{"compound": "magnesium monosulfide (MgS)", "space_group": "Pm-3n", "method": "r2SCANh", "total magnetic moment per atom [μB per atom]": 0.0}
{"compound": "PrRu3B2", "space_group": "P6/mmm", "method": "PBE", "remark": "4f moments left out", "total magnetic moment per atom [μB per atom]": 0.0}
{"compound": "wadeite (K2ZrSi3O9)", "method": "r2SCAN", "total magnetic moment per atom [μB per atom]": 0.0}
{"compound": "Na2PtAs", "space_group": "Cmcm", "method": "r2SCAN", "total magnetic moment per atom [μB per atom]": 0.0}
{"compound": "Cs2NaSbCl6 double perovskite", "method": "r2SCAN+rVV10", "total magnetic moment per atom [μB per atom]": 0.0}
{"compound": "RbGdTe4", "space_group": "P4/nbm", "method": "PBE", "total magnetic moment per atom [μB per atom]": 0.0}
{"compound": "KAg4F4", "space_group": "I4/m", "method": "r2SCAN", "total magnetic moment per atom [μB per atom]": 0.0}
{"compound": "BeBS2", "space_group": "I-42m", "method": "r2SCAN+rVV10", "total magnetic moment per atom [μB per atom]": 0.0}
{"compound": "alpha-lithium metagallate", "space_group": "R-3m", "method": "PBE0", "total magnetic moment per atom [μB per atom]": 0.0}
{"compound": "NdOs2Si2", "space_group": "I4/mmm", "method": "r2SCAN", "remark": "4f moments left out", "total magnetic moment per atom [μB per atom]": 0.0}
{"compound": "K3ScBi2", "space_group": "Ibam", "method": "r2SCAN+rVV10", "total magnetic moment per atom [μB per atom]": 0.0}
{"compound": "BaAg(CN)3", "space_group": "P4/nmm", "method": "r2SCAN", "total magnetic moment per atom [μB per atom]": 0.0}
{"compound": "CaIrSb", "space_group": "Pnma", "method": "r2SCAN", "total magnetic moment per atom [μB per atom]": 0.0}
{"compound": "LiInP2Se6", "space_group": "P-31c", "method": "r2SCAN+rVV10", "total magnetic moment per atom [μB per atom]": 0.0}
{"compound": "Y2Co3Si8", "space_group": "I4mm", "method": "r2SCAN", "total magnetic moment per atom [μB per atom]": 0.0}
{"compound": "Cs2CdTcCl6", "space_group": "Fm-3m", "method": "r2SCAN", "total magnetic moment per atom [μB per atom]": 0.0}
{"compound": "ThI2Cl2", "space_group": "Imma", "method": "r2SCAN+rVV10", "total magnetic moment per atom [μB per atom]": 0.0}
{"compound": "Ba3CaAu2Bi2", "space_group": "P42/mcm", "method": "r2SCAN+rVV10", "total magnetic moment per atom [μB per atom]": 0.0}
{"compound": "(C4H8O2)(Cl2)", "space_group": "C2/m", "method": "HSE06+D3", "total magnetic moment per atom [μB per atom]": 0.0}
{"compound": "MnNi3N", "space_group": "P4/mmm", "method": "r2SCAN", "total magnetic moment per atom [μB per atom]": 1.0}
{"compound": "Co2AuBe2", "space_group": "I4/mmm", "method": "r2SCAN", "total magnetic moment per atom [μB per atom]": 0.6}
{"compound": "Li3Ca4Ag", "space_group": "Im-3m", "method": "PBE", "total magnetic moment per atom [μB per atom]": 0.0}
{"compound": "Rh2TiSn", "space_group": "Fm-3m", "method": "PBE", "total magnetic moment per atom [μB per atom]": 0.0}
{"compound": "ZnFeInO4", "space_group": "R3m", "method": "r2SCAN+U+rVV10", "total magnetic moment per atom [μB per atom]": 0.0}